Computed values

magnesium titanium nitride (MgTiN2) in I-42d by MS1 (remark: doubtful) => hole mass (harmonic mean over directions) 2.200 m_e
Hf4SiC5 in R3m by r2SCAN+rVV10 => density 9.153 g/cm³, mean distance to the nearest neighbour 2.023 Å, lattice constant a 3.379 Å, lattice constant c 44.15 Å, mean distance from the Hf site to its first shell of neighbours 2.161 Å
ordered MgSb0.5As1.5 in Cmc21 by HSE => formation energy -0.3 eV per atom
Ca4Mn3Zn intermetallic in Pmm2 by GGA-PBEsol => density of states within about 0.2 eV of the Fermi level 0.977 states/eV per atom, spin polarisation near the Fermi level -51.79 %, largest spin moment on one atom 3.515 μB
Ga3Al2As2Sb3 in I-4m2 by revPBE0 => calculated smallest direct gap 1.573 eV
MnIr3Ga4 intermetallic in Im-3m by PET-OMat-S (machine-learned potential) (remark: not the ground state) => shear modulus (Hill average) 61.01 GPa, Young's modulus (Hill average) 163.1 GPa, elastic constant C11 221.1 GPa, elastic constant C12 139.0 GPa, elastic constant C44 79.60 GPa, Poisson's ratio (Hill average) 0.337
U2Rh2Ga intermetallic in P4/mbm by PET-OMat-S (machine-learned potential) => volume 20 Å³ per atom
europium silver gold arsenide (Eu2AgAuAs2) in P-6m2 by r²SCAN => net magnetic moment 2.3 μB per atom
PtPdSe3S in P-1, P-1 order with 42% unlike pairs by PBEsol+DMFT => largest lasting moment of a d shell in the paramagnet 0.025 μB, largest instantaneous moment of a d shell 0.986 μB
Rb6GaBAs4 in C2 by HSE => mean distance from the Rb site to its first shell of neighbours 3.744 Å
Mn2GeSe4 in I-42m, -2.4% uniaxial strain along [001] by HSE12s => net magnetic moment 0.0 μB per atom
CsRbNaYCl6 in F-43m, -2.4% biaxial strain in the (001) plane by GGA-PBEsol (remark: doubtful) => hole mass (harmonic mean over directions) 1.575 m_e